bixbyite In2O3, Zn_In-F_i associate, charge -1, spin 1/2, on the In site with 6 O at a mean 2.18 Å, about C1 symmetry, nucleus: In with 6 O at 2.15 to 2.24 Å, 4.51 Å from the atom with the most spin | DFT-HSE06 (remark: the isotropic part lacks core polarization) | ¹¹⁵In hyperfine A-tensor eigenvalue with the smallest absolute value -18.9 MHz | intermediate-magnitude principal value of the ¹¹⁵In hyperfine tensor -23.1 MHz | A(¹¹⁵In) principal value (largest in magnitude) -23.3 MHz